[PBEsol] B2 CoFe, Co-site W (W_Co), 1/16 substitution: energy of substitution = 1.05 eV
[LDA] MoAl5 (space group C2/c), Si substituting for Mo, 1 in 6: average DOS within approximately ±0.4 eV of the Fermi level = 0.353 states/eV per atom
[r2SCAN] TiW2Al9 (space group Fmmm): mean interatomic distance between tungsten and its 12 nearest neighbouring atoms = 2.777 Å
[r2SCAN+SOC] HfCuZn (space group P-62m), (10-10) surface, 11.7 Å film: WF = 3.96 eV
[r2SCAN] Ti2Pt9Pd (space group P4/mmm): unit-cell edge length a = 3.915 Å, unit cell dimension c = 11.81 Å
[r2SCAN+rVV10] 2H-copper(I) aluminate (space group P63/mmc), Cu-site Pd (Pd_Cu), 1/8 substitution: calculated max. energy gap near E_F = 1.224 eV, calculated energy of the lowest unoccupied state relative to the highest occupied state = 0.134 eV
[r2SCAN] Ca3Ni7SiGe (space group R3m): bulk modulus B_0 = 106 GPa
[HISS] LaCu2F6(010) surface (space group C2/m), t_film = 6.1 Å (remark: doubtful: it includes the strain energy of another functional's geometry): surface energy = 0.29 J/m2
[r2SCAN] yttrium pyrogermanate (space group P43212): E_f = -2.85 eV per atom
[r2SCAN] SrMg6Al2 (space group P4/mmm), Ca substituting for Sr, 1 in 4: average DOS within approximately ±0.4 eV of the Fermi level = 0.376 states/eV per atom
[optB86b-vdW] Ba2LaTaO6 (space group R-3), Lu substituting for Ta, 1 in 4 (remark: doubtful: it includes the strain energy of another functional's geometry): energy of substitution = 3.92 eV
[PBEsol+DMFT] Na2MoCl5F (space group Cm): largest local d moment surviving at long times in the paramagnet = 1.865 μ_B, maximum instantaneous local moment of a d shell = 2.243 μ_B